{"compound": "Cu2ZrSeS2", "space_group": "C2/m", "method": "r2SCAN", "heat of formation [eV per atom]": -1.0}
{"compound": "TiNiGa", "space_group": "P-62m", "method": "r2SCAN+rVV10", "heat of formation [eV per atom]": -0.6}